Ce2PbRb2S6 (C2/m)
functional: r2SCAN+rVV10 shifted to the HSE06 gap
refractive index at long wavelengths: 2.36
electronic permittivity: 5.59
refractive index at 589 nm: 2.75
birefringence at long wavelengths: 0.310
birefringence at 589 nm: 0.649
onset of direct absorption at 1 per μm: 2.07 eV

Cs5P5Se12 (P-4)
functional: r2SCAN+rVV10
energy above hull: 0.0 meV/atom
cohesive energy: 3.20 eV/atom
density: 4.05 g/cm³